First-principles data

* MgZr2O5 in Cmcm, (001) surface, 10.4 Å film: rigid-ion Morse (force field) surface formation energy 2.5 J/m2